First-principles data

According to HSE06 hybrid DFT, Ag2WS4 in No. 121 has a theoretical electronic band gap of 2.11 eV.
At the r2SCAN+rVV10, without spin-orbit coupling, averaged at 300 K, over all directions level, Cd2ZnS3 in Cmc21 shows an average effective mass of holes of 1.13 m0.
At the r2SCAN meta-GGA level, K3In2Te4 in No. 58 shows a cell volume per atom of 39.2 Å³ per atom.
According to r2SCAN+rVV10, β-PbTeO3 has a ΔHf of -1.27 eV atom⁻¹.
According to r2SCAN meta-GGA, interstitial Cu in Th4Pd15Zn in P4/mmm has a volume occupied by a single inserted Cu atom of 17.9 Å3 and a change in total cell magnetisation on addition of one copper atom of 0.00 μB.
According to r2SCAN meta-GGA, Zr3Al3C5 in No. 194 has a lowest optical phonon frequency ω_opt(Γ) of 60 cm-1 and a frequency of the highest optical mode at q = 0 neglecting LO–TO splitting of 790 cm-1.
At the r2SCAN+rVV10 level, Sc2InS in No. 194 shows a cell volume per atom of 20.7 Å³ per atom.
At the r2SCAN meta-GGA level, GaAl3 in Pm-3m shows a density ρ of 3.88 g/cm³, an energy above the convex hull of competing phases of 57 meV atom⁻¹, a cohesive energy Ec of 3.35 eV atom⁻¹ and a density of states at the Fermi level of 0.42 per eV per atom.